{"formula": "WMo2Cr", "sg": "F-43m, #216", "xc": "r2SCAN meta-GGA", "remark": "doubtful", "largest spin moment on one atom [μB]": 1.012}
{"formula": "Cs2MnZnF6", "sg": "Fm-3m, #225", "xc": "WC", "largest spin moment on one atom [μB]": 4.632}
{"formula": "infinite-layer PrNiO2", "xc": "HSE06 hybrid DFT", "remark": "doubtful", "largest spin moment on one atom [μB]": 1.913}
{"formula": "CuNb2O6", "case": "(100) film, about 11 Å thick (on the ordered crystal's own axes)", "xc": "HISS", "remark": "not the ground state", "largest spin moment on one atom [μB]": 0.792}
{"formula": "ZnVO3", "sg": "P-1, #2", "case": "(001) face, 19.9 Å thick film", "xc": "r2SCAN+rVV10", "largest spin moment on one atom [μB]": 0.803}
{"formula": "K2VBr6", "sg": "Fm-3m, #225", "case": "(111) face, 17.6 Å thick film", "xc": "r2SCAN+D3(BJ)-ATM", "largest spin moment on one atom [μB]": 1.176}
{"formula": "inverse trirutile Cr2WO6", "case": "(100) face, 9.1 Å thick film", "xc": "HSE06 hybrid DFT", "remark": "not the ground state", "largest spin moment on one atom [μB]": 2.567}
{"formula": "ramsdellite TiO2", "case": "W-on-Ti substitution, 1 of 8 replaced", "xc": "B3LYP", "remark": "doubtful: differences from other cells or methods may come from unequal k-meshes, smearings or other settings", "largest spin moment on one atom [μB]": 0.814}
{"formula": "FeNi5", "sg": "P4/mmm, #123", "case": "(110) face, 10.4 Å thick film", "xc": "HSE06 hybrid DFT", "remark": "doubtful: the run may have ended in a false, metastable or unconverged electronic or spin state", "largest spin moment on one atom [μB]": 3.381}
{"formula": "ScCo", "sg": "Pm-3m", "xc": "DFT-LDA", "largest spin moment on one atom [μB]": 0.005}
{"formula": "K2LiCrF6", "sg": "Fm-3m, #225", "xc": "LMBJ", "largest spin moment on one atom [μB]": 2.718}
{"formula": "PuCl3", "case": "isolated sheet", "xc": "SOGGA", "largest spin moment on one atom [μB]": 4.999}
{"formula": "CrSCl", "sg": "Pmmn, #59", "case": "isolated sheet, number of layers: 2", "xc": "r2SCAN+rVV10", "largest spin moment on one atom [μB]": 2.888}
{"formula": "LiFeSn2O6", "sg": "C2/c, #15", "case": "(001) face, 5.5 Å thick film", "xc": "LDA+U", "remark": "not the ground state", "largest spin moment on one atom [μB]": 4.142}
{"formula": "Sr2HfPtO6", "sg": "C2/m, #12", "case": "neutral Sr vacancy defect, supercell size: 30 atoms", "xc": "HSE06 hybrid DFT", "largest spin moment on one atom [μB]": 0.272}
{"formula": "FePt5Zn4", "sg": "P4/mmm, #123", "case": "(110) face, 6.0 Å thick film", "xc": "HISS", "largest spin moment on one atom [μB]": 3.614}
{"formula": "Rb2NaMnF6", "case": "(100) thin film, approximately 12 Å thick", "xc": "HSE12", "largest spin moment on one atom [μB]": 3.483}
{"formula": "Ag4TeO4S", "sg": "P2_13, #198", "case": "Zn-on-Ag substitution (3-fold site), 1 of 16 replaced", "xc": "r2SCAN+D3(BJ)", "largest spin moment on one atom [μB]": 0.062}
{"formula": "Rb2NaNiF6", "sg": "Fm-3m, #225", "case": "(110) face, 5.9 Å thick film", "xc": "HSE06 hybrid DFT", "largest spin moment on one atom [μB]": 0.886}
{"formula": "TiMnIrGe", "sg": "F-43m, #216", "case": "(110) face, 8.4 Å thick film", "xc": "DFT (PBEsol)", "largest spin moment on one atom [μB]": 2.802}
{"formula": "SrMnTeO6", "sg": "P312, #149", "case": "(11-20) face, 5.1 Å thick film", "xc": "HSE12", "largest spin moment on one atom [μB]": 2.518}
{"formula": "Ag2Cr2SiS6", "sg": "C2/m, #12", "case": "(010) face, 15.4 Å thick film", "xc": "WC", "remark": "not the ground state", "largest spin moment on one atom [μB]": 2.962}
{"formula": "Fe3PtN", "sg": "Pm-3m, #221", "xc": "HSE06 hybrid DFT", "largest spin moment on one atom [μB]": 2.989}
{"formula": "MnGeCl4", "sg": "C2/m, #12", "case": "isolated sheet, number of layers: 2", "xc": "r2SCAN+rVV10", "largest spin moment on one atom [μB]": 4.565}
{"formula": "SrLaNiO4", "sg": "I4mm", "case": "(100) surface, 9.5 Å film", "xc": "HSE12", "largest spin moment on one atom [μB]": 1.414}
{"formula": "GdPdSb", "case": "(10-10) thin film, thickness of about 8 Å, with substitution of the outermost Pd by Ni", "xc": "r2SCAN meta-GGA", "largest spin moment on one atom [μB]": 6.837}
{"formula": "Ir2O2F3", "case": "(001) film, about 11 Å thick (on the ordered crystal's own axes), with Br for the outermost F", "xc": "HSE03", "largest spin moment on one atom [μB]": 0.888}
{"formula": "BaSrPt", "sg": "F-43m, #216", "case": "Cu-on-Pt substitution, 1 of 8 replaced", "xc": "r2SCANh", "largest spin moment on one atom [μB]": 0.046}
{"formula": "LiRaFeF6", "sg": "P312, #149", "xc": "HSE06 hybrid DFT", "largest spin moment on one atom [μB]": 4.265}
{"formula": "KCr3S5", "sg": "C2/m", "xc": "AM05", "remark": "not the ground state", "largest spin moment on one atom [μB]": 2.909}
{"formula": "CsUAgSe3", "sg": "Cmcm", "case": "(110) surface, 4.0 Å film", "xc": "DFT (PBEsol)", "largest spin moment on one atom [μB]": 1.970}
{"formula": "SrNi2ZnF8", "sg": "Cmmm, #65", "case": "(100) face, 10.2 Å thick film", "xc": "DFT (PBEsol)", "largest spin moment on one atom [μB]": 1.674}